Calculated properties

Rh1 Ti2 V1 (space group P4/mmm, #123) by PBEsol -> electronic DOS in a window of about ±0.2 eV centered on the Fermi energy 1.014 states/eV per atom, average electron speed at the Fermi level 3.341 10⁵ m/s, modulus of rigidity (Hill average) 72.11 GPa, Young's modulus (Voigt–Reuss–Hill average) 191.0 GPa, elastic stiffness constant C11 249.8 GPa, elastic stiffness constant C12 173.7 GPa
Au2 Cu1 Ni1 Sn2 (space group Immm, #71), under uniaxial strain of +2.25% in the [001] direction by OFR2 -> electronic DOS in a window of about ±0.2 eV centered on the Fermi energy 0.430 states/eV per atom
Ti2MoS5Se (space group Cm) by LDA -> electronic DOS in a window of about ±0.2 eV centered on the Fermi energy 0.552 states/eV per atom
ZnLa2 (space group P4/mmm) by HSE06 -> electronic DOS in a window of about ±0.2 eV centered on the Fermi energy 0.879 states/eV per atom, modulus of rigidity (Hill average) 22.12 GPa, Young's modulus (Voigt–Reuss–Hill average) 54.46 GPa, elastic stiffness constant C11 62.79 GPa, elastic stiffness constant C12 21.99 GPa, elastic stiffness constant C13 23.45 GPa
HfRh2Zn (space group Fm-3m) by SCAN -> electronic DOS in a window of about ±0.2 eV centered on the Fermi energy 0.148 states/eV per atom
Si5 Zr3 (space group P-62m, #189) by HSE06 -> electronic DOS in a window of about ±0.2 eV centered on the Fermi energy 0.455 states/eV per atom
Cu4 Pd1 Sr1 (space group F-43m, #216) by HSE06 -> electronic DOS in a window of about ±0.2 eV centered on the Fermi energy 0.176 states/eV per atom
hcp Fe (space group P63/mmc), +0.75% biaxial strain in the (11-20) plane by r2SCAN -> electronic DOS in a window of about ±0.2 eV centered on the Fermi energy 1.170 states/eV per atom, average electron speed at the Fermi level 3.784 10⁵ m/s, E_strain 2.367 meV per atom, mean in-plane stress σ∥ (positive = tensile) 4.992 GPa
TiTe3 (titanium tritelluride) (space group P4/mmm, #123) by MS-PBEl -> electronic DOS in a window of about ±0.2 eV centered on the Fermi energy 0.467 states/eV per atom, spin polarization near the Fermi level 43.91 %, largest local spin magnetic moment μ_spin 1.627 Bohr magnetons
C2 Ge1 Si3 (space group Imm2, #44) by r2SCAN -> electronic DOS in a window of about ±0.2 eV centered on the Fermi energy 0.128 states/eV per atom
In1 N1 Zr3 (space group Pmmm, #47) by WC -> electronic DOS in a window of about ±0.2 eV centered on the Fermi energy 0.691 states/eV per atom
FeSi2 (space group P4/mmm), +2% uniaxial strain along [001], other dimensions held by HSEsol -> electronic DOS in a window of about ±0.2 eV centered on the Fermi energy 0.300 states/eV per atom, average electron speed at the Fermi level 3.064 10⁵ m/s, E_strain 7.534 meV per atom, uniaxial stress (+ tensile, − compressive) 10.21 GPa
ZnAu2Sn (space group Pm) by PBEsol -> electronic DOS in a window of about ±0.2 eV centered on the Fermi energy 0.309 states/eV per atom, average electron speed at the Fermi level 9.353 10⁵ m/s, isotropically averaged Drude plasma energy 7.001 eV, directionally averaged resistivity–mean free path product 11.47 10⁻¹⁶ Ω m²
Y4N3 (space group I4/mmm) by optB88-vdW -> electronic DOS in a window of about ±0.2 eV centered on the Fermi energy 0.341 states/eV per atom
HfN (hafnium mononitride) (space group P63/mmc, #194) by PBEsol -> electronic DOS in a window of about ±0.2 eV centered on the Fermi energy 0.256 states/eV per atom, average electron speed at the Fermi level 5.354 10⁵ m/s, modulus of rigidity (Hill average) 176.7 GPa, Young's modulus (Voigt–Reuss–Hill average) 439.6 GPa, elastic stiffness constant C11 557.1 GPa, elastic stiffness constant C12 157.0 GPa; vs experiment: HfN (cubic, Fm-3m): shear modulus 202 GPa; HfN (rock salt, Fm-3m): Young's modulus 498 GPa (orientation average from single-crystal elastic constants)
Os3 V2 (space group I4/mmm, #139) by AM05 -> electronic DOS in a window of about ±0.2 eV centered on the Fermi energy 0.898 states/eV per atom